{"compound": "Sr24TaW7O48", "space_group": "P-1", "method": "r2SCANh", "computed band gap [eV]": 0.74}
{"compound": "La2TiO5", "space_group": "Cmcm", "method": "HSE06", "computed band gap [eV]": 4.78}
{"compound": "WSb3C8N8H20F24", "space_group": "P1", "method": "HSE06", "computed band gap [eV]": 2.22}
{"compound": "Cs3ErTe3", "space_group": "C2/m", "method": "r2SCAN", "remark": "4f levels left out", "computed band gap [eV]": 2.50}
{"compound": "Zr3Te", "space_group": "I-4", "method": "r2SCAN+rVV10", "computed band gap [eV]": 0.00}
{"compound": "orthorhombic beryllium silicon nitride", "method": "HSE06", "computed band gap [eV]": 6.50}
{"compound": "CdIn2SnO6", "space_group": "R3", "method": "an optimally tuned hybrid with spin-orbit coupling", "computed band gap [eV]": 3.02}
{"compound": "PbSeO3 (lead selenite)", "space_group": "P2_1/m", "method": "HSE06", "computed band gap [eV]": 4.03, "measured": "band gap = 3.17 eV"}
{"compound": "Gd2Ru2O7 (gadolinium ruthenate)", "space_group": "Fd-3m", "method": "HSE06", "computed band gap [eV]": 1.56}
{"compound": "Ir2Ti6Sr7NaO24", "space_group": "P1", "method": "HSE06", "computed band gap [eV]": 0.79}
{"compound": "Ge3As2Te6", "space_group": "R-3m", "method": "HSE06", "computed band gap [eV]": 0.40}
{"compound": "Mg4TeSe2S", "space_group": "P-4m2", "method": "HSE06", "computed band gap [eV]": 2.86}
{"compound": "CuGaGeS4", "space_group": "I-4", "method": "HSE06", "computed band gap [eV]": 2.76}
{"compound": "InSn2S4", "space_group": "P21/m", "method": "r2SCAN+rVV10", "computed band gap [eV]": 0.00}
{"compound": "YNa5O4", "space_group": "Immm", "method": "r2SCAN+rVV10", "computed band gap [eV]": 2.58}
{"compound": "CdGeSbAs", "space_group": "Cc", "method": "HSE06", "computed band gap [eV]": 0.29}